{"formula": "KAuF6 (01-12) surface", "sg": "R-3m, No. 166", "case": "terminated by F over 2 F, from the bulk band edges", "xc": "r2SCAN meta-GGA", "IP [eV]": 9.43}
{"formula": "Ba2OTe", "sg": "P4/nmm", "case": "(001) surface, ending in Ba over Te, from the bulk band edges", "xc": "r2SCAN+rVV10", "IP [eV]": 4.16}
{"formula": "RbBaTaS4 (100) surface", "sg": "Pnma, No. 62", "case": "terminated by Rb over 2 S, S, Ta and BaS, from the bulk band edges", "xc": "HSE06 hybrid DFT", "IP [eV]": 5.94}
{"formula": "Bi3AlO6", "sg": "Cmc21", "case": "(010) surface, ending in 2 O over O, from the bulk band edges", "xc": "r2SCAN meta-GGA", "IP [eV]": 6.31}
{"formula": "AgNi(CO3)2 (110) surface", "sg": "C2/c, No. 15", "case": "terminated by a half layer of O over a half layer of O and C, from the bulk band edges", "xc": "r2SCAN+U", "IP [eV]": 7.02}
{"formula": "SrCu2O4", "sg": "I41/a", "case": "(110) surface, ending in half a plane of Sr over O, from the bulk band edges", "xc": "HSE06 hybrid DFT", "IP [eV]": 6.47}
{"formula": "Ba3(CO3)Cl4 (010) surface", "sg": "Pnma, No. 62", "case": "terminated by Cl over Ba and O, from the bulk band edges", "xc": "r2SCAN meta-GGA", "IP [eV]": 5.71}
{"formula": "In4Te3 (010) surface", "sg": "Pnnm, No. 58", "case": "terminated by Te over In, In and Te, from the bulk band edges", "xc": "r2SCAN+rVV10", "IP [eV]": 4.49}
{"formula": "Ta2Mo2O11 (0001) surface", "sg": "R-3m, No. 166", "case": "terminated by O over Mo, from the bulk band edges", "xc": "HSE06 hybrid DFT", "IP [eV]": 9.76}
{"formula": "Rb2LiVCl6", "sg": "C2/m", "case": "(010) surface, ending in 2 Cl over Rb2LiVCl2, from the bulk band edges", "xc": "r2SCAN+U", "IP [eV]": 6.69}
{"formula": "AgSCN", "sg": "C2/c", "case": "(010) surface, ending in S over C, from the bulk band edges", "xc": "HSE06 hybrid DFT", "IP [eV]": 6.61}
{"formula": "Heusler Fe2CrSi (100) surface", "case": "terminated by CrSi over 2 Fe, from the bulk band edges", "xc": "r2SCAN meta-GGA", "IP [eV]": 3.76}
{"formula": "In4GeS4 (100) surface", "sg": "Pa-3, No. 205", "case": "terminated by S over 2 In, from the bulk band edges", "xc": "r2SCAN meta-GGA", "IP [eV]": 6.18}
{"formula": "K2AlF5 (101) surface", "sg": "P4/mmm, No. 123", "case": "terminated by 2 F over KAl, from the bulk band edges", "xc": "r2SCAN meta-GGA", "IP [eV]": 8.53}
{"formula": "MgTe2O5 (001) surface", "sg": "Pbcn, No. 60", "case": "terminated by Te over O, from the bulk band edges", "xc": "HSE06 hybrid DFT", "IP [eV]": 5.08}
{"formula": "zircon ErVO4 (101) surface", "case": "terminated by Er over 2 O, from the bulk band edges", "xc": "r2SCAN meta-GGA", "remark": "4f levels left out", "IP [eV]": 6.17}